* BaLa2In2 (P4/mbm): r²SCAN Curie transition temperature 19 K, T_MF 22 K, Weiss constant θ 22 K, magnon energy bandwidth 102 meV
* junction between In0.3125Al0.6875N and In0.125Ga0.875N, strained to GaN (0001): HSE06 with spin–orbit coupling (remark: this method failed a lab check: barrier for holes) E_v(first layer) - E_v(second layer) -0.319 eV